AgY2KS4 (R3m, No. 160), element: Ag, temperature: 600, vacancies: 0 by PET-MAD corrected by r2SCAN, by classical dynamics (remark: the mean slope of a curved Arrhenius plot) => activation energy of Ag's diffusion in the perfect crystal, in dynamics under a potential corrected by DFT 0.18 eV
ordered CsAgI0.5Br1.5 (Pmma, No. 51) by PET-MAD corrected by r2SCAN+rVV10, by classical dynamics => activation energy of Ag's diffusion in the perfect crystal, in dynamics under a potential corrected by DFT 0.12 eV, log tracer diffusion coefficient of Ag (or its upper limit) at 600 K in the perfect crystal -4.78 log₁₀ of cm²/s, log10 of Ag's ionic conductivity (or its upper limit) at 600 K in the perfect crystal, in dynamics under a potential corrected by DFT -0.28 S/cm